Calculations on ScK₃Sb₂ (Ibam) with r2SCAN + SOC yield a r2SCAN gap with the coupling of 1.32 eV.
With r2SCAN + SOC, we obtain for CsKZnH4 (Cmcm) a r2SCAN gap with the coupling of 3.84 eV.